We ran r2SCAN+SOC on hexagonal CuIn [P6₃/mmc, No. 194] (at 5 gigapascals) and found that its density of states within about 0.2 eV of the Fermi level is 0.416 states/eV per atom and its mean Fermi velocity is 10.66 10⁵ m/s.